Computed values

Compound, Case, Functional, Remark, Total electron impact ionisation cross-section at 8 eV [Å²], Total electron impact ionisation cross-section at 10 eV [Å²], Total electron impact ionisation cross-section at 12 eV [Å²], Total electron impact ionisation cross-section at 15 eV [Å²], Total electron impact ionisation cross-section at 20 eV [Å²], Total electron impact ionisation cross-section at 30 eV [Å²]
gaseous nacnac, "name: the neutral radical of the N,N'-dimethyl-2,4-pentanediiminato ligand", binary-encounter-Bethe (BEB) theory on Hartree-Fock orbitals with an ωB97M-V threshold, not checked against measurements, 0.0310, 0.250, 0.809, 2.23, 6.36, 13.0
gaseous Nb(NMe2)4, name: tetrakis(dimethylamido)niobium, binary-encounter-Bethe (BEB) theory on Hartree-Fock orbitals with an ωB97M-V threshold, not checked against measurements; Hartree-Fock's electronic state may differ from DFT's, 1.31, 2.60, 4.18, 7.34, 14.9, 26.3
gaseous AlH(tBu), name: (tert-butyl)hydridoaluminium, binary-encounter-Bethe (BEB) theory on Hartree-Fock orbitals with an ωB97M-V threshold, not checked against measurements, 0.268, 0.786, 1.46, 2.96, 6.34, 11.0
gaseous TeMe(vinyl), name: methyl(vinyl)tellurium, binary-encounter-Bethe (BEB) theory on Hartree-Fock orbitals with an ωB97M-V threshold, not checked against measurements, 0.0892, 0.835, 1.75, 3.52, 6.35, 10.2
gaseous Sn(iPr)(NMe2)2, name: bis(dimethylamido)(isopropyl)tin, binary-encounter-Bethe (BEB) theory on Hartree-Fock orbitals with an ωB97M-V threshold, not checked against measurements, 0.255, 0.867, 1.96, 4.28, 10.2, 19.0
gaseous BMe2(NH3), name: amminedimethylboron, binary-encounter-Bethe (BEB) theory on Hartree-Fock orbitals with an ωB97M-V threshold, not checked against measurements, 0.955, 1.51, 1.99, 3.18, 5.64, 9.20
gaseous SiMe2(OEt), name: ethoxodimethylsilicon, binary-encounter-Bethe (BEB) theory on Hartree-Fock orbitals with an ωB97M-V threshold, not checked against measurements, 0.193, 0.570, 0.918, 2.00, 5.43, 10.6
gaseous BEtCl, name: chloro(ethyl)boron, binary-encounter-Bethe (BEB) theory on Hartree-Fock orbitals with an ωB97M-V threshold, not checked against measurements, 0.0334, 0.306, 0.551, 1.38, 3.76, 7.20
gaseous Ru(EtCp)(CO)2, name: dicarbonyl(ethylcyclopentadienyl)ruthenium, binary-encounter-Bethe (BEB) theory on Hartree-Fock orbitals with an ωB97M-V threshold, not checked against measurements; Hartree-Fock's electronic state may differ from DFT's, 0.147, 0.595, 1.55, 3.48, 8.12, 16.0
gaseous MnBr, name: manganese monobromide, binary-encounter-Bethe (BEB) theory on Hartree-Fock orbitals with an ωB97M-V threshold, not checked against measurements; Hartree-Fock's electronic state may differ from DFT's, 0.0362, 0.415, 1.24, 2.84, 4.79, 6.91
gaseous Ga(vinyl)2, name: divinylgallium, binary-encounter-Bethe (BEB) theory on Hartree-Fock orbitals with an ωB97M-V threshold, not checked against measurements, 0.151, 0.507, 1.41, 2.98, 5.69, 9.52
gaseous Zr(NH2)3, name: triamidozirconium, binary-encounter-Bethe (BEB) theory on Hartree-Fock orbitals with an ωB97M-V threshold, not checked against measurements; Hartree-Fock's electronic state may differ from DFT's, 0.607, 1.07, 1.95, 3.46, 6.13, 9.63